Simulation summary

Crystal & Space group & System & Theory & Result \\
\hline
PtSe$_4$Te & P-1, No. 2 & freestanding sheet, 3L & LDA & ionization energy 5.29 eV \\
CV$_3$Zr$_3$ & Fd-3m, No. 227 & point defect Bi$_{\mathrm{V}}$ (site 2 of 2), 1-in-12 replacement & r2SCAN & unit cell dimension a 12.30 Å; avg. dopant–NN distance (6 neighbors) 2.798 Å; per-atom volume change ΔV/V$_0$ 2.189 % \\